Simulation summary

According to TASK, CsAcF4 (P4/mmm, #123) (+3% uniaxial strain along [001], other dimensions held) has a theoretical smallest direct gap of 9.039 eV.

At the DFT-HSE06 level, Cs5CuSbAs (R3m) shows a theoretical smallest direct gap of 1.821 eV.

At the DFT-HSE06 level, ScMg3AlO6 (R3m, #160) shows a theoretical smallest direct gap of 5.442 eV and a hole mass (harmonic mean over directions) of 1.270 m_e.

At the DFT-PBEsol level, LuSeF (P4/nmm) shows a theoretical smallest direct gap of 0.876 eV.

According to DD-RSH-CAM, MgBi2Te4 (R-3m, #166) has a theoretical smallest direct gap of 1.116 eV.

At the TM level, GaB2N2P (I-4m2, #119) (at 6 GPa) shows a theoretical smallest direct gap of 0.859 eV.

According to SOGGA, FrBiCl6 (R-3, #148) has a theoretical smallest direct gap of 1.134 eV.

According to HISS, SrSc2O4 (Ama2, #40) has a theoretical smallest direct gap of 5.823 eV.